Computed values

reaction RuO(PhEt)* → RuO* + PhEt* on Ru(10-11), PhEt: ethylbenzene by harmonic transition-state theory on rev-vdW-DF2 (remark: this method missed its lab check on barriers; an adsorbate's ring lies on the surface, and has nearly left its metal) => log10(kf/s⁻¹) at 200 °C 9.8, log10(kf/s⁻¹) at 300 °C 10.3, log10(kf/s⁻¹) at 400 °C 10.7
surface reaction CHCHCCHCHCHCCH_ads → CHCHCCHCHCHCC_ads + H_ads on single-crystal Rh(100) by harmonic transition-state theory on optB88-vdW//rev-vdW-DF2 (remark: the same calculation in rev-vdW-DF2 missed its lab check on barriers) => log10(kf/s⁻¹) at 200 °C 4.7, log10(kf/s⁻¹) at 300 °C 6.2, log10(kf/s⁻¹) at 400 °C 7.3, log10 of the backward rate constant in site⁻¹ s⁻¹ at 300 °C and unit coverages 7.3
the reaction O2* → 2 O* on Ir(111) precovered with 7.8 CO per nm², 1.03 nm² cell by harmonic transition-state theory on r²SCAN+rVV10//rev-vdW-DF2 (remark: the same calculation in rev-vdW-DF2 missed its lab check on clean surfaces' barriers) => log10(kf/s⁻¹) at 200 °C 10.5, log10(kf/s⁻¹) at 300 °C 10.9, log10(kf/s⁻¹) at 400 °C 11.2, log10 of the backward rate constant in site⁻¹ s⁻¹ at 300 °C and unit coverages -9.4
elementary step NH3* → NH2* + H* on F-covered Mo(321) with 10.8 preadsorbed F atoms per nm², supercell area of 1.11 nm² by harmonic transition-state theory on r²SCAN+rVV10//rev-vdW-DF2 (remark: the same calculation in rev-vdW-DF2 missed its lab check on clean surfaces' barriers) => log10(kf/s⁻¹) at 200 °C 3.1, log10(kf/s⁻¹) at 300 °C 4.7, log10(kf/s⁻¹) at 400 °C 5.8, log10 of the backward rate constant in site⁻¹ s⁻¹ at 300 °C and unit coverages 1.8